With WC, we obtain for GaH5K2 [P4/mmm, No. 123] (in the K2AlH5 lattice) a calculated band gap E_g of 1.1 eV.